Calculated properties

Calculations on triclinic Ca2Mo3O8 (space group P-1) with r²SCAN+U yield a density of states effective mass for electrons of 14 m_0, an effective density of states in the conduction band at 300 K of 1.4e+21 cm⁻³, an energy difference from the first conduction band to the next with the same spin of 0.20 eV, an energy offset to the CBM of the other spin channel of 0.05 eV, a mh of 2.8 m_0 and a mh* (DOS) of 4.5 m_0.